Computed values

Compound, Space group, Method, Volume [Å³/atom]
LaSnPb2, P4/mmm, PBE, 29.8